DFT results

- Ga₇Sn (I4/mmm): r2SCAN formation energy per atom 0.17 eV per atom
- K4TlF5 (I4/m): r2SCAN formation energy per atom -2.71 eV per atom
- GdThPd₂ (Amm2): r2SCAN formation energy per atom -0.82 eV per atom
- La₈RhAl₂ (Immm): r2SCAN formation energy per atom -0.31 eV per atom